Simulation summary

r2SCAN run on lutetium cobaltite perovskite [Pnma, no. 62] finished: bulk modulus B = 231 GPa
the bands' velocities (r2SCAN, with PBEsol's spin-orbit correction) run on AlHf3C2 MAX phase finished: Drude plasma frequency calculated with r2SCAN = 3.56 eV
r2SCAN+rVV10 run on MgAl [P4/mmm] finished: net magnetic moment μ = 0.00 μ_B/atom
Boltzmann equation in r2SCAN run on Pt2Ho5Te2 [Cmcm, no. 63], temperature: 300 (remark: without scattering by electrons; metallic, and in good metals electrons carry most of the heat; the lattice part leaves out scattering by electrons, so may be too high) finished: isotropic average of the lattice thermal conductivity tensor at 300 K (Boltzmann transport, r2SCAN meta-GGA) = 1.07 W/(m K), smallest eigenvalue of the κ_L tensor at 300 K (r2SCAN-BTE) = 0.80 W/(m K), ratio of maximum to minimum directional lattice thermal conductivity at 300 K from the Boltzmann transport equation with the r2SCAN functional = 1.76
r2SCAN run on MnBiCa2O6 [P2_1/c, no. 14] finished: bulk modulus B = 152 GPa
strained cells' levels (r2SCAN, without spin-orbit coupling) run on RhTe6I3 [R-3c, no. 167] finished: hole deformation potential Ξ_h = 2.0 eV
HSE06 run on AlGeO3 [P-31m, no. 162] finished: calculated energy gap = 3.92 eV
r2SCAN+rVV10 run on Ag2CeK2S4 [C2/m, no. 12] finished: V/N = 24.0 Å3/atom